HfGeS₃ [No. 62] by HSE06 -> computed electronic band gap 1.6 eV
Au₂Se [No. 224] by r2SCAN+rVV10 -> computed electronic band gap 2.1 eV
Bi₂ZnTiO₆ [No. 1] by G0W0 with spin-orbit coupling -> computed electronic band gap 4.5 eV
Y3ZrO6 [R-3] by HSE06 with spin-orbit coupling -> computed electronic band gap 0.5 eV